DFT results

Within PBEsol, a sheet of CdI2-type SiS2 [P-3m1] (3 layers) is found to have a theoretical direct gap E$_{g}$,dir of 1.927 eV.
The (010) surface of TaMn2B4 [Immm] (4.7 Å film) was studied in vdW-DF2, where its workfunction equals 5.23 eV.